With rev-vdW-DF2, we obtain for SrAt2 (P-3m1) an enthalpy of formation of -1.7 eV/atom.

Calculations on Pd$_{2}$Pt$_{7}$AuAg (Cm) (+1% biaxial strain parallel to (010)) with EAM (force field) yield an atomic volume of 15 Å³ per atom.

With DFT (r2SCAN), we obtain for AuNa3Te2 (I4132, no. 214) (+3.6% [111] uniaxial strain, lateral dimensions fixed) (remark: doubtful) a hole eff. mass (directional harmonic avg.) of 2.743 m₀.

With PET-OMat-S (machine-learned potential), we obtain for Ba$_{4}$CuAuSb$_{2}$ (P4/mmm) (remark: without LO-TO splitting) a highest Γ-point phonon frequency of 105 cm-1.

Calculations on Cu3NbSeTe3 (R3m) with DFT-PBEsol yield a computed band gap of 0.8 eV.

Calculations on Zr$_{3}$PtS$_{2}$Se$_{6}$ (P2/m) with rev-vdW-DF2 yield a density of states within about 0.4 eV of the Fermi energy of 0.184 states/eV per atom.

Calculations on Sc$_{6}$AlSn (P4/mmm) ([001], [100] shear strain component = +1.5%) with DFT-PBEsol yield a density of states within about 0.2 eV of the Fermi energy of 1.640 states/eV per atom, a strain energy E$_{s}$ of 0.784 meV per atom and a stress in shear of 0.772 GPa.

Calculations on Al4PAsSb2 (Cm) (-1.5% uniaxial strain along [001]) with GW (G₀W₀@r2SCAN) yield a computed smallest valence-to-conduction band gap at the same k-point of 1.814 eV.

Calculations on C$_{8}$H$_{10}$Se$_{4}$ (P2$_{1}$) with DFT (LDA) yield a hole eff. mass (directional harmonic avg.) of 1.718 m₀.

With PET-MAD-S 1.6 (machine-learned potential), we obtain for Mg$_{2}$TiSiN$_{4}$ (Pmn2$_{1}$) (+1.5% biaxial strain parallel to (001)) a strain energy E$_{s}$ of 4.251 meV per atom and an average in-plane stress (tensile positive) of 3.865 GPa.

Calculations on LaY2O4I (P4/mmm) with evGW@r2SCAN yield a computed band gap of 3.5 eV.

With DFT-PBEsol, we obtain for vacancy-ordered double perovskite Rb$_{2}$SeBr$_{6}$ (at 8 GPa) a computed smallest valence-to-conduction band gap at the same k-point of 1.616 eV.